Calculated properties

BaGdCo2O5 (space group P4/mmm) by r2SCAN meta-GGA => largest atomic moment 6.89 μB, magnetisation 0.00 T, size of the spin polarisation at Fermi level 0.00 %, lead of parallel spins over the best other order -136 meV per magnetic atom
Ca3AlAs3 (space group Pnma) by r2SCAN+rVV10 => formation energy -1.3 eV/atom
L10 MnPd by r2SCAN meta-GGA => magnetic moment 0.0 μB/atom
inverse perovskite Ba3SiO by r2SCAN meta-GGA => shear modulus 22 GPa, Young's modulus 56 GPa